Computed values

Within r2SCAN+rVV10, KTl2TbBr6 (space group #146) is found to have an electric field gradient Vzz at K of 1.10 ×10²¹ V/m², a K-site field-gradient asymmetry parameter of 0.00, a magnitude of e²qQ/h at the K site of 1.61 MHz and a highest-frequency K NQR line of 0.804 MHz.
Within r2SCAN+rVV10, VC10O6N3H8 (space group #5) is found to have an electric field gradient Vzz at V of 5.41 ×10²¹ V/m², a V-site field-gradient asymmetry parameter of 0.11, a magnitude of e²qQ/h at the V site of 6.80 MHz and a highest-frequency V NQR line of 1.46 MHz.
Within r²SCAN, Y2NbRu2 (space group #71) is found to have an electric field gradient Vzz at Y of 4.62 ×10²¹ V/m², an Y-site field-gradient asymmetry parameter of 0.92, an electric field gradient Vzz at Nb of 4.89 ×10²¹ V/m², a Nb-site field-gradient asymmetry parameter of 0.14, a magnitude of e²qQ/h at the Nb site of 37.8 MHz and a highest-frequency Nb NQR line of 6.30 MHz.
Within r2SCAN+rVV10, BaAg2ThBr8 (space group #2) is found to have an electric field gradient Vzz at Ag of -10.3 ×10²¹ V/m², an Ag-site field-gradient asymmetry parameter of 0.61, an electric field gradient Vzz at Ba of 8.68 ×10²¹ V/m², a Ba-site field-gradient asymmetry parameter of 0.50, a magnitude of e²qQ/h at the Ba site of 49.5 MHz and a highest-frequency Ba NQR line of 25.8 MHz.
Within r2SCAN+rVV10, CsNaHg2I6 (space group #148) is found to have an electric field gradient Vzz at Cs of -6.45 ×10²¹ V/m², a Cs-site field-gradient asymmetry parameter of 0.00, a magnitude of e²qQ/h at the Cs site of 0.535 MHz, a highest-frequency Cs NQR line of 0.115 MHz, an electric field gradient Vzz at Na of 0.023 ×10²¹ V/m² and a Na-site field-gradient asymmetry parameter of 0.00.
K3AgCu2F9 (space group #2) was studied in r2SCAN+U, where its electric field gradient Vzz at Ag equals -15.2 ×10²¹ V/m², its Ag-site field-gradient asymmetry parameter equals 0.15, its electric field gradient Vzz at Cu equals 25.3 ×10²¹ V/m², its Cu-site field-gradient asymmetry parameter equals 0.56, its magnitude of e²qQ/h at the Cu site equals 135 MHz and its highest-frequency Cu NQR line equals 70.8 MHz.
Within r²SCAN, Sr3Pd2 (space group #148) is found to have an electric field gradient Vzz at Pd of -6.88 ×10²¹ V/m², a Pd-site field-gradient asymmetry parameter of 0.20, a magnitude of e²qQ/h at the Pd site of 110 MHz and a highest-frequency Pd NQR line of 32.7 MHz.
Nb2Ni2Sn (space group #136) was studied in r²SCAN, where its electric field gradient Vzz at Ni equals -2.52 ×10²¹ V/m², its Ni-site field-gradient asymmetry parameter equals 0.93, its magnitude of e²qQ/h at the Ni site equals 9.87 MHz, its highest-frequency Ni NQR line equals 5.60 MHz, its electric field gradient Vzz at Sn equals 11.7 ×10²¹ V/m² and its Sn-site field-gradient asymmetry parameter equals 0.00.